{"compound": "low-density a-InGaZnO4 (ρ = 5.53 g/cm³)", "system": "O atom (bonded to 2 In and 1 Zn; 2.66 Å from the defect) at interstitial H (charge -1; as H on metal; nearest metals Zn at 1.8 Å, In at 1.9 Å, Ga at 2.6 Å, Zn at 2.7 Å and Ga at 3.4 Å)", "method": "LAK on r2SCAN geometries", "remark": "such values missed their lab check; a learned potential made the glass; usually not the lowest form at this charge", "quadrupole coupling C_Q of ¹⁷O [MHz]": 3.67}
{"compound": "(101)-oriented α-cristobalite SiO2 with a single-silanol surface concentration of 4.9 × 10¹⁴ cm⁻²", "system": "C atom (in C5H14InO; bonded to 3 H and In; one of 2 alike) of reacted InMe2(OiPr) (turned into C5H14InO (with H from the slab, on O)), coverage 0.61 per nm²", "method": "r2SCAN ΔSCF on r2SCAN+rVV10 geometries", "remark": "not checked against measurements; other products may be lower", "core-level C 1s binding-energy shift (relative to C bonded to 3 H and In in gaseous InMe2(OiPr)) [eV]": -0.32, "initial-state part of the C 1s shift (relative to C bonded to 3 H and In in gaseous InMe2(OiPr)) [eV]": 0.29, "final-state (screening) part of the C 1s shift (relative to C bonded to 3 H and In in gaseous InMe2(OiPr)) [eV]": -0.61}